DFT results

Within B2GP-PLYP-D3(BJ)//ωB97X-D3(BJ), O⁻ formation from gaseous BOF by electron-induced ion-pair dissociation, leaving BF⁺ (remark: not checked against measurements) is found to have a thermochemical threshold at 0 K of 16.96 eV.
the dissociative attachment process e + NiCl2(OH2) → Cl⁻ + NiCl(OH2) in the gas phase was studied in ωB97M-V//ωB97X-D3(BJ) (remark: not checked against measurements), where its thermochemical threshold at 0 K equals -0.22 eV.
the gas-phase dissociative electron attachment e⁻ + CoOF2 → CoOF⁻ + F was studied in CCSD(T)//ωB97X-D3(BJ) (remark: not checked against measurements; some of this molecule's thresholds have a large triples correction), where its thermochemical threshold at 0 K equals 0.22 eV.
Within ωB97M-V//ωB97X-D3(BJ), the gas-phase dissociative ionization e⁻ + Hf(NMe2)2(OH) → Hf(NMe2)2 + OH⁺ + 2 e⁻ (remark: not checked against measurements) is found to have a thermochemical threshold at 0 K of 18.33 eV.
Within r2SCAN-D4//ωB97X-D3(BJ), the gas-phase dissociative electron attachment e⁻ + CF3C≡CF → CF3CC⁻ + F (parent molecule: tetrafluoropropyne) (remark: not checked against measurements) is found to have a thermochemical threshold at 0 K of 1.70 eV.
F⁻ formation from gaseous ClF5 by electron-induced ion-pair dissociation, leaving ClF4⁺ was studied in r2SCAN-D4//ωB97X-D3(BJ) (remark: not checked against measurements), where its thermochemical threshold at 0 K equals 9.75 eV.
the gas-phase dissociative electron attachment e⁻ + BFI2 → BI2 + F⁻ was studied in ωB97M-V//ωB97X-D3(BJ) (remark: not checked against measurements), where its thermochemical threshold at 0 K equals 3.67 eV.
the gas-phase dissociative ionization e⁻ + Se(OH)(OiPr) → Se(OiPr)⁺ + OH + 2 e⁻ was studied in PBE0-D3(BJ)//ωB97X-D3(BJ) (remark: not checked against measurements), where its thermochemical threshold at 0 K equals 11.10 eV.
the gas-phase electron-impact dissociative ionization CrS2 + e⁻ → S⁺ + CrS + 2e⁻ was studied in ωB97M-V//ωB97X-D3(BJ) (remark: not checked against measurements; spin-contaminated), where its thermochemical threshold at 0 K equals 13.44 eV.
Within B2GP-PLYP-D3(BJ)//ωB97X-D3(BJ), the gas-phase dissociative electron attachment e⁻ + Si(OMe)3(OEt) → Si(OMe)2(OEt)⁻ + OCH3 (remark: not checked against measurements) is found to have a thermochemical threshold at 0 K of 4.01 eV.
the gas-phase dissociative electron attachment e⁻ + ZrCl3(acac) → ZrCl3 + acac⁻ (acac: acetylacetonato) was studied in ωB97M-V//ωB97X-D3(BJ) (remark: not checked against measurements), where its thermochemical threshold at 0 K equals 2.43 eV.
Within r2SCAN-D4//ωB97X-D3(BJ), the gas-phase dissociative ionization e⁻ + Mo(cod)(CO)3 → Mo(cod)(CO)2⁺ + CO + 2 e⁻ (cod: 1,5-cyclooctadiene) (remark: not checked against measurements) is found to have a thermochemical threshold at 0 K of 8.66 eV.